{"formula": "MoTi3N4", "sg": "R-3m", "xc": "MACE-MPA-0 (machine-learned potential)", "remark": "without LO-TO splitting", "highest Γ-point phonon frequency [cm^-1]": 542}